DFT results

GGA-PBEsol run on NiCoGeSi (#26), (010) facet, 5.9 Å thick layer (remark: doubtful: it includes the strain energy of another functional's geometry) finished: surface energy = 2.2 J/m2
GGA-PBE run on Pb2ZrTiO6 (Imm2), neutral Ti-on-Zr antisite, 40-atom cell, from the pure elements finished: formation energy = 0.8 eV
GGA-PBE run on ordered AlP0.5Sb0.5 (#31) finished: volume = 25 Å³/atom
revPBE run on 2H-silver, (10-10) facet, 14.9 Å thick layer finished: surface energy = 0.8 J/m2; vs expt.: Ag (Fm-3m): mean surface energy = 1.1 J/m² (at the melting point)
LDA run on Nb2GaC (niobium gallium carbide) (#194), neutral gallium-site vacancy, 32 atoms/cell finished: density of states within about 0.4 eV of the Fermi level = 0.429 states/eV per atom
SevenNet-0 (machine-learned potential) run on zinc-blende aluminum phosphide, substitutional tin on the aluminum site, 1/27 substitution finished: substitution energy = 1.3 eV
PET-OMat-S (machine-learned potential) run on fcc barium, (111) facet, 7.1 Å thick layer finished: surface energy = 0.2 J/m2
LDA run on Tl3Hf4 (#191) finished: density of states within about 0.4 eV of the Fermi level = 0.384 states/eV per atom
r²SCAN run on Ti3Se4 (P63/m), Te substituting for Se (4-fold site), 1 in 16 finished: density of states within about 0.4 eV of the Fermi level = 0.601 states/eV per atom
GGA-PBEsol run on Be3Ni (I4/mmm), (100) surface, 7.8 Å film finished: density of states within about 0.2 eV of the Fermi level = 0.312 states/eV per atom
LDA run on Al2GaInN4 (#82), (100) facet, 9.0 Å thick layer finished: electron affinity = 4.6 eV
GGA-PBEsol run on MoWS3Se (#156), substitutional tantalum on the tungsten site (site 1 of 2), 1/6 substitution (remark: doubtful) finished: net spin moment of the cell = 0.172 μB, largest spin moment on one atom = 0.050 μB